DFT results

harmonic transition-state theory on RPBE//rev-vdW-DF2 run on the reaction Ni(dmap)2* → Ni(CH3N(CH3)CH2C(CH3)O)(dmap)* + H* on Al/Ni-terminated NiAl(110) precovered with 2.4 CH3 per nm², 1.64 nm² cell, dmap: 1-dimethylamino-2-propoxide (remark: any barrier to entering the layer is left out; may be too fast, as any rise to the separated fragments isn't counted) finished: log10(reaction probability per collision from the gas) at 300 °C, site blocking by the layer ignored = -20.0
DFT-r2SCAN run on β-Ga2O3 (C2/m), complex of an O vacancy defect and a N dopant on an O site (Vac(O)–N(O)), 3-fold Ga-coordinated O site (mean distance 1.91 Å) and 4-fold Ga-coordinated O site (mean distance 2.01 Å), total magnetic moment 0 μB for q = +1 and 1 μB for q = 0, metastable configuration for q = +1 (remark: one charge is never the lowest (negative U); one vibration describes it poorly; the host also self-traps holes; such barriers missed their lab check, and real ones can be far lower) finished: classical hole capture barrier at charge 0 from the configuration coordinate diagram = 0.23 eV
DFT-HSE06 run on cubic O3Y2, interstitial Ru atom (Ru(i)), lowest-energy structure on the migration pathway (remark: not checked against measurements) finished: relaxation volume in charge state +2 with the Fermi level at the valence band maximum = 6.6 Å^3, defect relaxation volume in charge state +2 at EF = E_CBM = 15.8 Å^3
DFT-r2SCAN run on fluorite CaF2, interstitial Br atom (Br(i)), lowest-energy structure on the migration pathway (remark: not checked against measurements) finished: lowest eigenvalue of the elastic dipole tensor in charge state +1, with the Fermi level at the VBM (positive for lattice expansion) = 9.8 eV, intermediate principal value of the force dipole tensor (elastic dipole, positive for dilation of the crystal) in the +1 charge state, EF at the valence band top = 22.2 eV, highest elastic dipole principal value for the defect with charge +1, Fermi level at the top of the valence band (expansion positive) = 24.5 eV
r2SCAN molecular dynamics run on initially bare amorphous InGaZnO4, with O replaced by 2 F at 0.9 per nm², recoil ejection of GaF from the surface, kick along the outward normal to the group GaF as a whole with ligands that it shared with its neighbours, which has 3 Ga-O, 1 Ga-F and 1 F-In bonds to the surface and whose Ga lies 1.48 Å below the highest atom, 1.16 nm² cell at 0 K, one trajectory after a recoil of 17.18 eV, the departing fragment being the kicked atoms with any ligands that hung on them, less any that have broken away (remark: a learned potential made the glass) finished: restoring (binding) force on the ejecting fragment at 8.75 fs = 4.38 eV/Å, restoring (binding) force on the ejecting fragment at 18.06 fs = 4.29 eV/Å, restoring (binding) force on the ejecting fragment at 27.95 fs = 4.80 eV/Å, restoring (binding) force on the ejecting fragment at 39.19 fs = 5.11 eV/Å, restoring (binding) force on the ejecting fragment at 51 fs = 5.18 eV/Å, restoring (binding) force on the ejecting fragment at 65.31 fs = 2.10 eV/Å
r2SCAN+rVV10 on rescaled rev-vdW-DF2 geometries run on out-diffusion of nitrogen at the (110) face of tungsten, 6 N* per cell, areal density 10.5 nm⁻², weakest-binding N emerging from its minimum-energy site ≤ 2.15 Å deep to its minimum-energy surface site, other N* staying adsorbed (remark: not checked against measurements; the saddle leads to a state with another adatom moved) finished: ZPE-uncorrected overall barrier = 1.29 eV
DFT-HSE06 run on zinc-blende GaP (F-43m), Pt on Ga's site, charge -2, spin 1/2, about Cs symmetry, nucleus: P with 4 Ga at 2.36 to 2.38 Å, 6.03 Å from the atom with the most spin (remark: the isotropic part lacks core polarization) finished: A_iso(³¹P) = 40.8 MHz, ³¹P anisotropic hyperfine coupling constant b (A∥ = a + 2b) = 4.76 MHz
DFT-r2SCAN run on amorphous In-Zn-O with In:Zn = 1:2, Zn atom (bonded to 4 O; to 5 O without the defect; 2.11 Å from the defect) at an O vacancy with one H 2.5 Å away (charge -1; as H on metal; the missing O was bonded to 1 In and 3 Zn; the metals nearest to the vacant site are In at 1.6 Å, Zn at 1.8 Å, Zn at 1.8 Å, Zn at 2.1 Å and In at 3.4 Å) (remark: not checked against measurements; a learned potential made the glass; it may ionize in a larger cell; metals trap two of the electrons, and in HSE06 such forms are almost never as stable as charge +1; without the cell's charged background, about 0.2 eV higher per unit of positive charge; with the core hole its sign may differ) finished: Zn 1s BE shift (initial state only) vs. mean Zn BE of the defect-free film = 0.52 eV, Zn 1s binding energy shift in the initial-state approximation, relative to the same atom without the defect = 0.36 eV
r2SCAN+rVV10 run on MgZnSe2 (P-4m2), Na on Mg's site, an ordered alloy finished: QTAIM charge of the Na atom with the defect in the +1 charge state = 0.83 e, QTAIM charge of the Na atom with the defect in the -1 charge state = 0.82 e
DFT-HSE06 run on orthorhombic CN4Si2 (Aea2), Cd dopant on a Si site (Cd(Si)) (remark: the host's gap may be too narrow) finished: charge-state transition level (1-/2+) referenced to the VBM = 1.12 eV, charge-state transition level (1-/2+) under the CBM = 4.66 eV, charge-state transition level (2-/1-) referenced to the VBM = 1.67 eV, charge-state transition level (2-/1-) under the CBM = 4.11 eV
ωB97M(2)//PBE0-D3(BJ) run on the gas-phase reaction CH2CHNCCH2 → CH2CN + CH2CH (remark: not checked against measurements) finished: enthalpy of reaction at 298 K = 283.8 kJ mol⁻¹
r2SCAN-D4//ωB97X-D3(BJ) run on the gas-phase ligand exchange CrO2Cl2 + SiH2I2 → CrO2ClI + SiH2ClI (remark: not checked against measurements) finished: Δ‡H at 298 K (singlet PES, referenced to separated reactants) = 99.8 kJ mol⁻¹